Formula; Space group; System; Method; Remark; Result
orthorhombic Fe8Co5Pd3; #35; -; EAM (force field); doubtful: it relaxed to a cell whose proportions differ from the given one's by over 8%; B_0 182 GPa
rhombohedral ordered K0.5Li0.5TaO3; #146; +1.5% biaxial strain in the (0001) plane, other dimensions held; PBEsol; without LO-TO splitting; maximum zone-center phonon frequency (no LO-TO splitting) 930 cm⁻¹
fluorite-type CoSi2; -; -; r2SCAN; without LO-TO splitting; maximum zone-center phonon frequency (no LO-TO splitting) 350 cm⁻¹
tetragonal Pb2NbTiO6; #123; +1% uniaxial strain along [110]; MACE-MPA-0 (machine-learned potential); -; "E_strain 0.691 meV atom⁻¹; uniaxial normal stress (compression negative) 1.677 GPa"
trigonal ordered Hg0.5Zn0.5S; #156; -; PBE; -; harmonic average of the effective mass of holes over crystal directions 0.230 m_e
monoclinic ordered AlTa0.5Nb0.5O4; #12; -; PBE; -; "D_calc 5.952 g/cm^3; ⟨d_NN⟩ 1.959 Å; lattice parameter a 9.210 Å; b-axis length 6.000 Å; unit-cell parameter c 4.604 Å; conventional-cell β 91.33 degrees"
orthorhombic LiAgH2O2; #28; at 6 GPa; PW91; doubtful; effective mass of electrons 0.51 m_e
CuSn3; P4/mmm; -; PBEsol; -; "density of states within about 0.2 eV of the Fermi energy 0.432 states/eV per atom; Fermi velocity averaged over the Fermi surface 10.90 10⁵ m/s; direction-averaged ω_p 9.216 eV; ω_p (basal plane) 9.490 eV; free-carrier plasma energy in the c direction 8.641 eV; direction-averaged resistivity scaling figure of merit (ρ_0λ) 7.705 10⁻¹⁶ Ω m²"
Ag2CO3; C2/m; -; HSE06@PBE; -; computed smallest direct gap 2.006 eV
rhombohedral YGaO3; #155; R32 order with 71% unlike pairs; r2SCAN; -; mean atomic volume 12.0 Å3/atom
berlinite (AlPO4); P3121; -; LDA; -; effective mass of electrons 0.51 m_e
trigonal ordered MoS0.5Se1.5; #164; -0.8% biaxial strain in the (0001) plane; PBE+D3(BJ); -; mean atomic volume 18.9 Å3/atom
rhombohedral KLaTe2; #166; -3% uniaxial strain along [1-100], other dimensions held; PBEsol; -; "minimum optical phonon frequency ω_min at the Γ point (imaginary modes negative) 89.36 cm⁻¹; average electronic part of the relative permittivity 6.725; directionally averaged long-wavelength refractive index 2.593"
orthorhombic MnCo3; #47; -; MACE-MPA-0 (machine-learned potential); -; mean atomic volume 11.2 Å3/atom
trigonal TaWN2; #156; +1.6% biaxial strain in the (0001) plane; PET-OMAD-S (machine-learned potential); -; mean atomic volume 12.5 Å3/atom
trigonal AlB3N2As2; #156; at 1 GPa; MS2; -; density of states within about 0.2 eV of the Fermi energy 0.147 states/eV per atom